Relaxed structures from a DFT study of the aqueous cleavage of the Ge-H bond of GeH3-H by HF with H3O⁺; 3 further explicit waters, its parts already together

They can include metastable forms and fragments. Learned potentials proposed many of the starting structures.

The reactants' complex (1 F, 1 Ge, 14 H and 4 O atoms, charge +1, singlet), relaxed in B3LYP-D4 in a continuum of water:
20
pbc="F F F"
Ge -0.977 -2.228 0.18
H -1.305 -0.922 0.922
F 0.446 1.717 2.14
O 1.996 -0.097 1.279
O 1.865 0.038 -1.17
O -1.286 2.152 0.594
O -0.609 0.996 -1.738
H -1.064 -1.994 -1.338
H 0.446 -2.684 0.548
H -1.983 -3.319 0.588
H -0.359 1.907 1.435
H 1.932 -0.062 0.184
H 1.376 0.612 1.652
H 1.653 -0.962 1.569
H 0.967 0.377 -1.426
H 1.942 -0.842 -1.574
H -1.074 1.721 -0.281
H -2.118 1.751 0.897
H -1.186 0.244 -1.958
H -0.662 1.594 -2.502

The products' complex (1 F, 1 Ge, 14 H and 4 O atoms, charge +1, singlet), relaxed in B3LYP-D4 in a continuum of water:
20
pbc="F F F"
Ge 0.866 1.791 -2.574
H -0.439 -1.435 -1.668
F -0.605 2.12 -1.532
O 1.559 0.065 1.304
O -0.571 1.398 0.992
O 0.104 -2.261 1.613
O -2.089 -0.577 1.479
H 1.284 3.196 -3.012
H 1.827 1.101 -1.606
H 0.307 0.9 -3.683
H -2.682 -0.826 0.753
H -0.634 1.687 0.043
H 2.078 0.044 0.484
H 1.164 -0.837 1.393
H -0.273 -0.961 -1.097
H 0.349 0.919 1.102
H 0.236 -2.755 2.438
H -1.403 -1.288 1.518
H 0.191 -2.923 0.907
H -1.268 0.643 1.148
